Simulation summary

| formula | symmetry | system | method | remark | result |
|---|---|---|---|---|---|
| NiPtSi2 | Pmc21 | - | AM05 | - | electronic DOS in a window of about ±0.4 eV centered on the Fermi energy 0.267 states/eV per atom |
| TaNbS2Se2 | P3m1 | Br substituting for Se (site 1 of 4), 25% Br | PBEsol | doubtful | electronic DOS in a window of about ±0.4 eV centered on the Fermi energy 0.553 states/eV per atom |
| orthorhombic GeNi2 | - | Si on the Ge site (SiGe), 25% Si doping | r²SCAN | - | electronic DOS in a window of about ±0.4 eV centered on the Fermi energy 0.442 states/eV per atom |
| orthorhombic PtSi | Pnma | neutral Pt self-interstitial (Pt_{i}), 32-atom host supercell | WC | - | electronic DOS in a window of about ±0.4 eV centered on the Fermi energy 0.241 states/eV per atom |
| As2CuY | P4/nmm | P on the As site (PAs) (4-fold site), 1-in-16 replacement | r²SCAN | - | electronic DOS in a window of about ±0.4 eV centered on the Fermi energy 0.219 states/eV per atom |
| YBa2Cu3O7 | Pmmm | In substituting for Cu (5-fold site), 16.7% In | PW91+U | - | electronic DOS in a window of about ±0.4 eV centered on the Fermi energy 0.201 states/eV per atom |
| HfZr6C2N5 | P1 | neutral N vacancy (site 5 of 5), 28-atom cell | PBE | - | electronic DOS in a window of about ±0.4 eV centered on the Fermi energy 0.285 states/eV per atom |
| rock-salt CZr | - | Ta on the Zr site (TaZr), 25% Ta doping | PBE | - | electronic DOS in a window of about ±0.4 eV centered on the Fermi energy 0.219 states/eV per atom |
| CNbTa | P3m1 | neutral Nb vacancy (VNb), 27-atom host supercell | LDA | - | electronic DOS in a window of about ±0.4 eV centered on the Fermi energy 0.499 states/eV per atom |
| Ge2PdPt3Si2 | Pm | Ga on the Ge site (GaGe) (site 2 of 2), 25% Ga doping | WC | - | electronic DOS in a window of about ±0.4 eV centered on the Fermi energy 0.244 states/eV per atom |
| AgP4TiZn3 | P-43m | - | PBE | doubtful | electronic DOS in a window of about ±0.4 eV centered on the Fermi energy 0.386 states/eV per atom |
| MoVSeTe3 | P3m1 | Sb substituting for Te (site 1 of 3), 1 in 12 | r2SCAN+D3(BJ) | - | electronic DOS in a window of about ±0.4 eV centered on the Fermi energy 0.458 states/eV per atom; degree of spin polarisation around EF 18.87 %; cell spin magnetic moment 4.114 μ_B; maximum site-projected spin moment 1.253 μ_B |